Computed values

| Formula | System | Method | Remark | Result |
|---|---|---|---|---|
| α-cristobalite SiO2(101) terminated by 4.9 non-geminal single silanol groups per nm² | reaction O-SiCl3* + H → O-SiCl2* + HCl (ligand's removal by a hydrogen atom; following O-H* + SiCl4 → O-SiCl3* + HCl; the grafted Si is bonded to one O of the surface), 1.63 nm² cell | ωB97M-V//r2SCAN+rVV10 | not checked against measurements | energy barrier measured from the adsorbed state 0.86 eV; apparent activation energy (TS relative to the separated reactants) 0.88 eV; E_b,rev referenced to the adsorbed products 0.78 eV; overall energy barrier including desorption (largest rise from any state to a later one) 0.88 eV |
| H-covered Si(111) surface, apart from the reacting sites | reaction SiH2Cl2(g) → SiHCl2* + H* (dissociative adsorption) at two neighbouring top atoms (bare Si and bare Si), 1.15 nm² cell | rev-vdW-DF2//r2SCAN+rVV10 | r2SCAN+rVV10 missed its lab check on barriers | energy barrier measured from the adsorbed state -0.04 eV; apparent activation energy (TS relative to the separated reactants) -0.39 eV; reverse activation energy 2.20 eV; ΔE‡_overall, largest rise from any state to a subsequent one 0.00 eV |